First-principles data

Q: What does r2SCAN+D3(BJ)-ATM give for the P(O) defect (site 1 of 2) in paramelaconite (Cu4O3) (1 in 12)?
A: The ΔE_sub is 3.46 eV.

Task: estimate the DFT (r2SCAN) result for the Nb(Mo) defect in tetragonal Ti4MoCu3 (P4/mmm, No. 123) (1 in 4).
Answer: ΔE_sub 0.55 eV

Task: estimate the r2SCAN+rVV10+SOC result for Zn substituting for Al (next to 3 As and 1 P) in Ga5Al3P6As2 (Cm) (1 in 6) (remark: doubtful: it includes the strain energy of another functional's geometry).
Answer: ΔE_sub 1.34 eV

Q: What does rev-vdW-DF2 give for the Pb(La) defect (site 2 of 2) in triclinic La2W2O9 (P-1, No. 2) (1 in 4) (remark: doubtful: it includes the strain energy of another functional's geometry)?
A: The ΔE_sub is 7.90 eV.

Task: estimate the PBEsol+D3(BJ) result for the Ga(Cd) defect (site 1 of 2) in triclinic MgCd2Sn3O6 (P1, No. 1) (1 in 4) (remark: doubtful: it includes the strain energy of another functional's geometry).
Answer: ΔE_sub 0.06 eV

Q: What does hybrid DFT (HSE06) give for Mg substituting for Zn (site 1 of 2) in HgZn2S3 (R3m) (1 in 8) (remark: doubtful: it includes the strain energy of another functional's geometry)?
A: The ΔE_sub is -1.26 eV.

Q: What does SevenNet-l3i5 (machine-learned potential) give for the Pd(Fe) defect (next to 2 Fe and 6 Si) in trigonal Fe2Si (P-3m1, No. 164) (1 in 24)?
A: The ΔE_sub is 0.60 eV.

Task: estimate the WC result for the I(Te) defect (site 5 of 7) in triclinic MgCd5HgTe7 (P1, No. 1) (1 in 14) (remark: doubtful: it includes the strain energy of another functional's geometry).
Answer: ΔE_sub 0.47 eV